Q: What does r²SCAN+D3(BJ) give for InGa₇Se₇S [No. 156] (applied [1-100]–[0001] shear of +0.75%)?
A: The calculated energy gap is 1.34 eV.